AgGaSTe (Cc), (010) surface, 8.4 Å film by r²SCAN -> surface energy 0.3 J/m2
rhombohedral scandium sulfide (Sc2S3) (R-3c), (10-10) surface plane, slab thickness = 5.5 Å by r²SCAN -> surface energy 0.9 J/m2
tetragonal V4SiSb2(101) surface (I4/mcm), slab thickness = 10.5 Å by GAM (remark: doubtful: it includes the strain energy of another functional's geometry) -> surface energy 2.0 J/m2
trigonal Ba2Sr7 intermetallic (P-3m1), (10-10) surface plane, slab thickness = 11.6 Å by HISS (remark: doubtful: it includes the strain energy of another functional's geometry) -> surface energy 0.4 J/m2
rhombohedral lanthanum yttrium sulfide (LaYS2) (R-3m), (11-20) surface plane, slab thickness = 3.9 Å by MS-PBEl (remark: doubtful: it includes the strain energy of another functional's geometry) -> surface energy 1.0 J/m2
Hf2NbCN2 (I4mm), (110) surface, 11.2 Å film by MACE-MPA-0 (machine-learned potential) -> surface energy 1.5 J/m2
monoclinic MgAg8In2 intermetallic (C2/m), (110) surface plane, slab thickness = 8.1 Å by MS-PBEl (remark: doubtful: it includes the strain energy of another functional's geometry) -> surface energy 0.9 J/m2
orthorhombic potassium thallium bromide (K2TlBr3) (Immm), (010) surface plane, slab thickness = 13.1 Å by r²SCAN -> surface energy 0.1 J/m2
tetragonal Zn3Al intermetallic (P4/mmm), (110) surface plane, slab thickness = 11.8 Å by GGA-PBEsol -> surface energy 1.1 J/m2
ScPdCu (Cmcm), (100) surface, 8.5 Å film by r²SCAN -> surface energy 1.6 J/m2
triclinic Ag5In4 intermetallic (P-1), (010) surface plane, slab thickness = 9.1 Å by LDA (remark: doubtful: it includes the strain energy of another functional's geometry) -> surface energy 0.9 J/m2
LiVSi2O6 (C2/c), (001) surface, 9.9 Å film by HSE06 (remark: doubtful: it includes the strain energy of another functional's geometry) -> surface energy 1.3 J/m2